First-principles data

1. Sn4GeSi9 [No. 8], neutral vacancy on the tin sublattice (site 2 of 4), 42-atom host supercell, chemical potentials taken from the elemental phases: GGA-PBEsol energy of formation -0.30 eV
2. W2MoN3 [P-6m2], neutral W-on-Mo antisite, 24-atom cell, from the pure elements: r²SCAN (remark: doubtful: it includes the strain energy of another functional's geometry) energy of formation 0.55 eV
3. ordered In0.375Ga0.625Se0.75S0.25 [No. 156], neutral vacancy on the gallium sublattice (site 5 of 5), 48-atom host supercell, chemical potentials taken from the elemental phases: rVV10 energy of formation 2.56 eV
4. La2AuZnSi2 [No. 187], neutral vacancy on the lanthanum sublattice, 24-atom host supercell, chemical potentials taken from the elemental phases: HSE (remark: doubtful: it includes the strain energy of another functional's geometry) energy of formation 3.94 eV
5. Sc3Te4 [Pbam], neutral Te vacancy (4-fold site), 28-atom cell, Sc-rich: GGA-PBEsol energy of formation 1.37 eV
6. Ti3Hf2C2N3 [No. 44], neutral vacancy on the carbon sublattice (next to 2 Hf and 4 Ti), 50-atom host supercell, chemical potentials taken from the elemental phases: GGA-PBEsol energy of formation 1.10 eV
7. Hf2V3Co [No. 166], neutral vacancy on the cobalt sublattice, 24-atom host supercell, chemical potentials taken from the elemental phases: GGA-PBEsol energy of formation 3.90 eV
8. ordered In0.5Ga0.5S0.5Se0.5 [No. 12], neutral indium interstitial, 24-atom host supercell, chemical potentials taken from the elemental phases: r2SCAN+D3(BJ) energy of formation 2.11 eV
9. HfTa4VC4 [No. 10], neutral vacancy on the carbon sublattice (next to 2 Hf, 3 Ta and 1 V), 30-atom host supercell, chemical potentials taken from the elemental phases: GGA-PBEsol (remark: doubtful: it relaxed to a cell whose proportions differ from the given one's by over 8%) energy of formation 2.17 eV
10. LaB2C [No. 166], neutral vacancy on the lanthanum sublattice (3-fold site), 48-atom host supercell, chemical potentials taken from the elemental phases: vdW-DF (remark: doubtful: it includes the strain energy of another functional's geometry) energy of formation 4.30 eV
11. Cu9Zn2Ge [No. 123], neutral zinc antisite on the germanium site, 48-atom host supercell, chemical potentials taken from the elemental phases: r²SCAN energy of formation -0.35 eV
12. ordered Sr0.8Ca0.2Te [No. 139], neutral tellurium interstitial, 30-atom host supercell, chemical potentials taken from the elemental phases: AM05 (remark: doubtful: it includes the strain energy of another functional's geometry) energy of formation 1.65 eV
13. LaIrSb [No. 157], neutral antimony antisite on the iridium site (next to 6 La and 3 Sb), 27-atom host supercell, chemical potentials taken from the elemental phases: BLYP (remark: doubtful: it includes the strain energy of another functional's geometry) energy of formation 2.73 eV
14. ScFeAl [No. 38], neutral vacancy on the iron sublattice (site 2 of 3), 36-atom host supercell, chemical potentials taken from the elemental phases: r²SCAN energy of formation 1.42 eV
15. Pd5Al2 [No. 2], neutral palladium antisite on the aluminum site, Al-rich limit, 28-atom supercell: vdW-DF3-opt1 (remark: doubtful: it includes the strain energy of another functional's geometry) energy of formation 3.00 eV
16. MgAg5Zn2 [No. 140], neutral vacancy on the zinc sublattice, 32-atom host supercell, chemical potentials taken from the elemental phases: r2SCAN-L (remark: doubtful: it includes the strain energy of another functional's geometry) energy of formation 0.21 eV